{"compound": "Hf2ZrNbN4", "space_group": "R-3m", "system": "(11-20) surface plane, t_film = 7.9 Å", "method": "MS-B86bl", "remark": "doubtful: it includes the strain energy of another functional's geometry", "surface energy [J/m^2]": 2.6}
{"compound": "ZrGe3", "system": "(001) film, thickness ≈ 10 Å", "method": "r²SCAN", "work function Φ [eV]": 4.3}
{"compound": "PdNiGa", "space_group": "P4/nmm", "system": "point defect Fe(Pd), substitution level 1/8", "method": "HSE06", "remark": "doubtful", "substitution energy [eV]": 0.8}
{"compound": "HfTi2SnS8", "space_group": "C2/m", "system": "point defect Sb(S) (next to 1 Hf and 2 Ti), substitution level 1/32", "method": "r²SCAN", "lattice constant a [Å]": 12.58, "lattice parameter b [Å]": 7.096, "unit cell dimension c [Å]": 7.547, "⟨d⟩ from the doped site to its 3 NNs [Å]": 2.447, "relative change in mean atomic volume [%]": 6.190}
{"compound": "TiWMo2Se4Te4", "space_group": "Cm", "method": "vdW-DF", "remark": "doubtful: it includes the strain energy of another functional's geometry", "heat of formation [eV/atom]": -0.4}
{"compound": "CdSb2Se4", "space_group": "C2/m", "system": "Bi substituting for Sb, 1 in 12", "method": "r2SCAN+D3(BJ)", "lattice constant a [Å]": 13.49, "lattice parameter b [Å]": 4.033, "⟨d⟩ from the doped site to its 6 NNs [Å]": 2.972, "relative change in mean atomic volume [%]": 0.022}
{"compound": "rhombohedral perovskite LaAlO3", "system": "point defect K(La), substitution level 1/8", "method": "optB86b-vdW", "remark": "doubtful: it includes the strain energy of another functional's geometry", "substitution energy [eV]": 8.0}
{"compound": "CoSn4", "space_group": "Ccce", "system": "(0 1 0) surface plane, t_film = 5.7 Å", "method": "HSE06", "remark": "doubtful", "mean density of states in a window of roughly ±0.2 eV centred on EF [states/eV per atom]": 0.505}